Compound	Space group	Method	Result
Sr2ZnSbP	P21/m	r2SCAN+rVV10	quadrupole coupling size (Sb) 94.3 MHz; highest NQR line (Sb) 26.2 MHz; field gradient Vzz (P) -3.64 ×10²¹ V/m²; field gradient's asymmetry (P) 0.94
CaLaPd5As2	P4/mmm	r²SCAN	computed band gap 0.00 eV